Computed values

| compound | space group | theory | remark | E_mix (ref. AuGaTe₂ and AuInTe₂, both P1) [meV per atom] |
|---|---|---|---|---|
| Au₂InGaTe₄ | P1, #1 | CAM-B3LYP | doubtful: it includes the strain energy of another functional's geometry | -31.42 |